First-principles data

compound & system & theory & remark & result \\
\hline
bare Cu(111) surface & reaction [C3H7Cl2Si]* + HfCp(NMe2)3 → NMe2* + [C3H7Cl2Si]Hf(C5H5)(NMe2)2* (HfCp(NMe2)3 = (cyclopentadienyl)tris(dimethylamido)hafnium) at a full inhibitor layer of trichloro(propyl)silane (bound by Si(nPr)Cl3 → SiC3H7Cl2* + Cl*; 2.0 per nm²), in-plane cell area 1.48 nm² & r2SCAN+rVV10 & an unconfirmed saddle & Hf–Cl distance between the reacting atoms in the transition state 2.65 Å; Hf–N distance between the reacting atoms in the transition state 3.35 Å; N–Cu distance between the reacting atoms in the transition state 2.02 Å \\
bare Co(0001) surface & reaction HfCl4 → HfCl3* + Cl* at a full inhibitor layer of ethanol (bound by EtOH → C2H5O* + ½ H2; 5.4 per nm²), less one molecule per cell,, in-plane cell area 1.47 nm² & r2SCAN+rVV10 & the inhibitors move aside, over an unknown barrier; the reference layer relaxed to a lower form & Hf–Cl distance between the reacting atoms in the transition state 3.42 Å; Hf–Co distance between the reacting atoms in the transition state 2.82 Å; Cl–Co distance between the reacting atoms in the transition state 2.26 Å \\
bare W(110) surface & reaction HfCl4 → HfCl3* + Cl* at a full inhibitor layer of N,N-dimethylaniline (bound by PhNMe2 → C8H10N* + ½ H2; 2.0 per nm²), in-plane cell area 1.48 nm² & r2SCAN+rVV10 & - & Hf–Cl distance between the reacting atoms in the transition state 3.32 Å; Cl–W distance between the reacting atoms in the transition state 3.36 Å \\
bare Ru(0001) surface & reaction HfCpCl3 → Hf(C5H5)Cl2* + Cl* (HfCpCl3 = trichloro(cyclopentadienyl)hafnium) at a full inhibitor layer of acetylacetone (enol) (bound by Hacac → C5H7O2* + ½ H2; 2.5 per nm²), in-plane cell area 1.57 nm² & r2SCAN+rVV10 & the inhibitors move aside, over an unknown barrier & Hf–Cl distance between the reacting atoms in the transition state 3.10 Å; Hf–Ru distance between the reacting atoms in the transition state 2.81 Å; Cl–Ru distance between the reacting atoms in the transition state 2.44 Å \\
bare Pt(111) surface & reaction HfCl4 → HfCl3* + Cl* at a full inhibitor layer of trimethoxy(propyl)silane (bound by Si(nPr)(OMe)3 → SiC6H15O3* + ½ H2; 1.8 per nm²), in-plane cell area 1.67 nm² & r2SCAN+rVV10 & - & Hf–Cl distance between the reacting atoms in the transition state 3.07 Å; Cl–Pt distance between the reacting atoms in the transition state 2.36 Å \\
clean (100) surface of TiN & reaction HfCl4 → HfCl3* + Cl* at a full inhibitor layer of acetylacetone (enol) (bound by Hacac → C5H7O2* + ½ H2; 3.4 per nm²), less one molecule per cell,, in-plane cell area 1.78 nm² & r2SCAN+rVV10 & - & Hf–Cl distance between the reacting atoms in the transition state 2.83 Å; Hf–N distance between the reacting atoms in the transition state 2.34 Å; Cl–Ti distance between the reacting atoms in the transition state 3.94 Å \\
bare C54-TiSi$_2$(001) slab & reaction HfCl4 → HfCl3* + Cl* at a full inhibitor layer of butanal (bound by butanal → C4H7O* + H*; 3.8 per nm²), less one molecule per cell,, in-plane cell area 1.57 nm² & r2SCAN+rVV10 & other bonds change too; the inhibitors move aside, over an unknown barrier; the slab has a lower form & Hf–Cl distance between the reacting atoms in the transition state 3.38 Å; Cl–Ti distance between the reacting atoms in the transition state 2.31 Å \\
bare Mo(110) surface & reaction HfCl4 → HfCl3* + Cl* at a full inhibitor layer of butanal (bound by butanal → C4H7O* + ½ H2; 5.9 per nm²), in-plane cell area 1.54 nm² & r2SCAN+rVV10 & includes a rearrangement of the surface & Hf–Cl distance between the reacting atoms in the transition state 3.29 Å; Cl–Mo distance between the reacting atoms in the transition state 3.94 Å \\